Crystal & Symmetry & Case & Theory & Remark & Result \\
\hline
Zn(N(CH3)2)(C2H5) adsorbed on W(110) & - & - & rev-vdW-DF2 & this method missed its lab check on binding energies; some starts fell apart, so it may be short-lived & adsorption free energy in the harmonic approximation at 200 °C and 10 Pa -1.38 eV; adsorption free energy in the harmonic approximation at 300 °C and 10 Pa -1.09 eV; adsorption free energy in the harmonic approximation at 400 °C and 10 Pa -0.82 eV \\
aqueous-phase [Hf(C2H4NO2)2(OH)2(H2O)] & - & pentagonal bipyramidal, singlet, ligand bound by 2 amine N and 2 carboxyl O; ligand, in any protonation state: glycinate & ωB97M-V/SMD//B3LYP-D4 with no outer waters & - & IAO charge on Hf 1.64 e; mean intrinsic atomic orbital charge per glycinate ligand -0.45 e; OH2 ligand group charge from intrinsic atomic orbital analysis 0.20 e; mean IAO partial charge on the OH ligands -0.47 e; maximum hydrogen IAO charge 0.438 e \\
*CH3CHC(O)CHCHCHCH → *CH3CHC(O)CHCHCHC + *H over Rh(111) & - & - & optB88-vdW//rev-vdW-DF2 & the same calculation in rev-vdW-DF2 missed its lab check & forward barrier Ea,fwd, referenced to the adsorbed reactant 0.46 eV \\
gaseous Au(N2) & - & name: (dinitrogen)gold & ωB97M-V without VV10//ωB97X-D3(BJ) & not checked against measurements & electronic contribution to the mean static polarizability 7.42 Å3 \\
reaction Zr(CH3NCH2)(N(CH3)2)* → Zr(N(CH3)2)* + CH3NCH2* on Si-terminated ZrSi2(021) (axes c < a < b) & - & - & harmonic transition-state theory on RPBE//rev-vdW-DF2 & the saddle has no imaginary mode on a rigid slab & log10 of the forward rate constant in s⁻¹ at 200 °C 2.3; log10 of the forward rate constant in s⁻¹ at 300 °C 4.2; log10 of the forward rate constant in s⁻¹ at 400 °C 5.5; log10 of the backward rate constant in site⁻¹ s⁻¹ at 300 °C and unit coverages 3.7 \\
PrScO3 in its perovskite form & - & space group Pnma, zero stress, pseudocubic axes with a ≤ b ≤ c & GGA-PBEsol & not checked against measurements & mean metal–anion–metal bridging angle between octahedra 146.6 deg; max. cell-angle deviation from 90° 2.0 deg \\
amorphous InGaZnO4 & - & O atom (bonded to 3 Ga; 3.55 Å from the defect) at interstitial H (charge +1; as a hydroxyl; nearest metals Ga at 2.4 Å, Zn at 2.5 Å, In at 2.7 Å, Ga at 2.8 Å and In at 3.1 Å) & r²SCAN & such values missed their lab check; a learned potential made the glass & oxygen-17 quadrupolar coupling C_Q 5.81 MHz; ηQ 0.03 \\
freestanding Hf0.5Zr0.5O2 membrane with (112) faces and 8 cation layers, derived from the tetragonal P42/nmc polymorph & - & Miller indices referred to a 3.6 × 3.6 × 5.2 Å cell, alternating Hf and Zr planes, 3 O adsorbed as peroxide per 37 Å² cell on each surface & r²SCAN+rVV10 & not checked against measurements; it may have no barrier to the lower form; only metastable & mean bond length of peroxide O bound to 3 cations (at the face with the lower vacuum level) 2.16 Å; mean Bader charge of peroxide O bound to 3 cations (at the face with the lower vacuum level) -0.79 e \\
GaN(0001), with OH on three in four of the top Ga atoms and H2O on the rest & - & reaction O-H* + MoO2Cl2 → O-MoO2Cl* + HCl (first ligand exchange), 1.05 nm² cell & r²SCAN+rVV10 & not checked against measurements; other bonds change too; the polar slab has an unscreened field & ΔE_ads before reaction (negative if bound) -1.36 eV; energy of the separated products relative to the separated reactants -0.20 eV; energy of reaction from isolated reactants to adsorbed products, before any product desorbs -0.61 eV; energy of desorption of the gaseous product 0.41 eV \\
p(2×2) asymmetric-dimer reconstruction of bare Si(100) & - & etch step NF3(g) → F (on 1 Si) + NF2 (on 1 Si) (NF3 breaking its N-F bond), A = 1.18 nm² per surface cell & HSE06-D3(BJ)//r²SCAN+rVV10 & not checked against measurements & activation barrier relative to the adsorbed state 0.36 eV; transition-state energy vs. reactants at infinite separation 0.17 eV; reverse barrier 4.71 eV; overall energy barrier (largest energy rise from any state to any later state) 0.36 eV \\
a (101) superlattice of rutile TiO2 and SiO2 & - & 2 and 1 cation planes in turn, stress-free, space group P21/c & HSE06 on r²SCAN+rVV10 geometries & not checked against measurements & calculated bandgap energy 3.62 eV \\
barium and tantalum co-doped tetragonal-phase ZrO2 (P42/nmc), at 3.12% and 6.25% of cation sites, respectively & - & zero external stress, random alloy modelled by one Zr29Ta2BaO64 SQS & r²SCAN & not checked against measurements; the tetragonal cell is distorted, and is tetragonal only on average & shortest cell edge in the pseudocubic setting 5.121 Å; second-longest pseudocubic lattice parameter 5.121 Å; largest pseudocubic lattice parameter 5.309 Å \\
gas-phase dissociation GePhCl3⁺ → GeCl3 + Ph⁺ & - & - & ωB97M-V//ωB97X-D3(BJ) & not checked against measurements & dissociation energy D_0 2.39 eV \\
layer of atomic O on the Al/Ir-terminated IrAl(110) surface & - & oxygen coverage 5.9 nm⁻² & BEEF-vdW on rescaled rev-vdW-DF2 geometries & the same calculation in rev-vdW-DF2 missed its lab check on pure metals & mean adsorption energy per O atom (O taken from gaseous H2O minus H2, negative if exothermic) -0.53 eV \\
surface reaction CH2NH2_ads → CH2_ads + NH2_ads over Co(0001) & - & - & rev-vdW-DF2 & this method missed its lab check & forward barrier Ea,fwd, referenced to the adsorbed reactant 0.93 eV \\
H-terminated Si0.5Ge0.5(100)-(2×1) surface with one H per dimer atom & - & etch step (*Ge)2(*SiH)GeF + HF(g) + H2O(g) → (*Ge)2GeF2 + *SiH2 + H2O(g) (HF breaking the Ge-Si dimer bond, with H2O as the proton's relay), A = 1.22 nm² per surface cell & transition-state theory on rev-vdW-DF2//r²SCAN+rVV10 & r2SCAN+rVV10 missed its lab check on barriers; one random arrangement of the alloy & log10 of the surface reaction rate constant in s⁻¹ at 25 °C, from the adsorbed state -11.1; log10 of the surface reaction rate constant in s⁻¹ at 250 °C, from the adsorbed state -1.3; log10 of the surface reaction rate constant in s⁻¹ at 600 °C, from the adsorbed state 3.9 \\
amorphous oxide of In and Zn in the atomic ratio 1:3 & - & O atom (neighbours Zn at 1.90 Å (which has 4 O), In at 2.12 Å (5 O), Zn at 2.17 Å (5 O), In at 2.18 Å (6 O)), pristine structure from quench run 3, 1 eV line broadening, absolute energy scale set by the measured peak of ZnO & LAK with a full core hole on r²SCAN geometries & not checked against measurements; a learned potential made the glass & O K-edge absorption intensity at the top of peak 1 of 3 (as a cross section) 1.03 Mb; σ_peak (O K-edge, 2nd of 3 peaks) 0.73 Mb; maximum cross-section of the 3rd of 3 peaks in the O K-edge absorption spectrum 0.42 Mb \\
borophosphosilicate glass with three B and two P to 14 Si (modelled as Si28B6P4O75) & - & one CO2 molecule, at one cell's bottleneck, in a ring of 8 Si, 1 B, 2 P and 11 O atoms, centred 1.85 Å from the nearest atom of the undisturbed glass, closest contact C to O 2.52 Å & rev-vdW-DF2 on r²SCAN+rVV10 geometries & not checked against measurements; the glass is a bond-switching model & gas permeation barrier, taken as the maximum insertion energy along the easiest path through the glass with respect to the free gas 0.51 eV; migration barrier from the lowest-energy site to the highest saddle point on the most favorable path through the glass 0.77 eV \\
SrAu2In2 & Pnma, no. 62 & DFT-r2SCAN optimised structure, b0 < a0 < c0 & LAK & - & areal ballistic conductance for transport normal to the (111) plane 0.414 ×10¹⁵ S/m² \\
an extra Al atom in amorphous SnO2 & - & Fermi level at mid-gap & r²SCAN & not checked against measurements; a learned potential made the glass & thermodynamically stable charge state 3 e \\
beta-Ga2O3 & C2/m & C on O's site next to interstitial H, charge 0, spin 1/2, on the O site with 3 Ga at a mean 1.91 Å, about Cs symmetry, nucleus: Ga with 5 O at 1.94 to 2.08 Å and 1 C at 2.09 Å, 2.09 Å from the atom with the most spin, mean of 2 alike & DD-PBE0 on HSE06 geometries & this charge is never the stable one; the isotropic part lacks core polarization & isotropic hyperfine parameter a(⁶⁹Ga) 193 MHz; dipolar hyperfine coupling T(⁶⁹Ga) (A∥ = A_iso + 2T) 26.1 MHz \\
t-phase Hf0.5Zr0.5O2 (P42/nmc) with 12.5% Ga (cation-site basis) and 3.12% compensating O vacancies (O-site basis) & - & polar-phase (111) in-plane lattice, ε∥ = +2%, this phase in its lowest-energy epitaxial orientation, single quasirandom Hf14Zr14Ga4O62 supercell & GGA-PBEsol & the same calculation in r2SCAN+rVV10 missed its lab check; the tetragonal cell is distorted, and is tetragonal only on average & mean static relative permittivity at constant strain 32.0; clamped out-of-plane static dielectric constant, with the fourfold axis tilted about 55° from the normal 34.4; smallest principal component of the clamped static dielectric tensor 21.4; ε2^S (static, ε1^S ≤ ε2^S ≤ ε3^S, principal values) 33.9; highest principal static relative permittivity at constant strain 40.7 \\
O at a Σ = 13 (31-40)[0001] symmetric tilt GB in hexagonal close-packed Ru & - & 1 solute atom per 0.83 nm² & RPBE & the same calculation in r2SCAN missed its lab check & minimum segregation energy over all sites, relative to an interstitial site in bulk Ru (negative if bound) -1.72 eV \\
4H-silicon carbide & P6_3mc, no. 186 & point defect F_i & DD-RSH-CAM & a lower state may be missing; this method missed its lab check & transition level ε(+/−) measured from the VBM 1.09 eV; transition level ε(+/−) measured down from the CBM 2.25 eV \\